Simulation summary

[PET-OMat-S (machine-learned potential)] Pb₄CdTe₂Se₃ (Cm): formation energy per atom = -0.47 eV/atom
[r2SCAN] Hf₃B₂ (hafnium boride) (P4/mbm): formation energy per atom = -0.48 eV/atom
[PET-OMat-S (machine-learned potential)] intermetallic Hf₅Co (Cmmm): formation energy per atom = -0.08 eV/atom
[HSE06] Ir₂SnB₂ (iridium tin boride) (I4/mmm) (remark: doubtful: it includes the strain energy of another functional's geometry): formation energy per atom = -0.15 eV/atom
[r2SCAN] intermetallic TiIr₇ (Fm-3m): formation energy per atom = -0.40 eV/atom
[PBEsol] δ-Al₃Pd₂ (P-3m1): formation energy per atom = -0.79 eV/atom
[LDA] intermetallic Hf₂V₃Co (R-3m) (remark: doubtful: it includes the strain energy of another functional's geometry): formation energy per atom = -0.20 eV/atom
[optB88-vdW] RuAuNi₄Si₆ (ruthenium gold nickel silicide) (Pmm2): formation energy per atom = -0.24 eV/atom
[r2SCAN] MgHg₂S₃ (magnesium mercury sulfide) (Cm), Cm ordered phase: formation energy per atom = -0.67 eV/atom
[HSE06] intermetallic Pt₂Cu₄Al₉ (P-3m1) (remark: doubtful: it includes the strain energy of another functional's geometry): formation energy per atom = -0.53 eV/atom
[r2SCAN] Al₂GaP₂As (P3m1): formation energy per atom = -0.63 eV/atom
[HSE06] intermetallic RuNiCu₉Al (P3m1) (remark: doubtful: it includes the strain energy of another functional's geometry): formation energy per atom = 0.10 eV/atom
[PET-OMat-S (machine-learned potential)] intermetallic Nb₅Mn₃ (P4/mmm): formation energy per atom = -0.07 eV/atom
[TM] SnI₃Br (Pmn2₁) (remark: doubtful: it includes the strain energy of another functional's geometry): formation energy per atom = -0.69 eV/atom
[r2SCAN] Hf2OsAl3 (P63/mmc): formation energy per atom = -0.64 eV/atom
[r2SCAN] BaCaHgAs₂ (barium calcium mercury arsenide) (Cmc2₁): formation energy per atom = -1.10 eV/atom